Formula; System; Theory; Remark; Result
CH3CHO* on Al-terminated NiAl(100); -; detailed balance with unit sticking on optB88-vdW//rev-vdW-DF2; the same calculation in rev-vdW-DF2 missed its lab check on binding energies; "log10 k_des (s⁻¹) at 200 °C -8.8; log10 k_des (s⁻¹) at 300 °C -4.1; log10 k_des (s⁻¹) at 400 °C -0.9"
P42/nmc-phase ZrO2 whose cation sites are 12.5% Sc and whose O sites are 3.12% vacant, the vacancies compensating the dopant; film constrained in plane to the (001) net of the polar phase, biaxially strained by -2%, own lowest-energy orientation, alloy modeled by one Zr28Sc4O62 SQS; r2SCAN+rVV10; -; "Sc effective coordination number 6.3; mean bond length of scandium atoms 2.144 Å; Zr effective coordination number 6.8; mean bond length of zirconium atoms 2.152 Å; O effective coordination number 3.5; mean bond length of oxygen atoms 2.151 Å"
4H-silicon carbide; Be(Si)–Sc(Si), 4H polytype, charge 0, spin 1/2, on the quasi-cubic site of Si and the quasi-cubic site of Si, about C1 symmetry, nucleus: C with 1 C at 1.50 Å, 1 Be at 1.89 Å, 2 Si at 1.95 Å and 1 Sc at 2.40 Å, 1.5 Å from the atom with the most spin; PBEsol on HSE06 geometries; -; "isotropic ¹³C hyperfine coupling constant 17.1 MHz; anisotropic ¹³C HFC A_aniso (A∥ = A_iso + 2A_aniso) 18.8 MHz; net spin within the atom's Voronoi cell 0.197 electrons"
m-hafnium oxide; Ca(Hf)–Li(i), charge -1, atom: Li with 5 O at 1.89 to 2.26 Å, 1 Ca at 2.33 Å and 1 Hf at 2.63 Å, part of the defect; PBEsol ΔSCF on r2SCAN geometries; such values missed their lab check, which had only other elements; Li 1s XPS chemical shift vs. Li on the Hf site (q = -3) 0.81 eV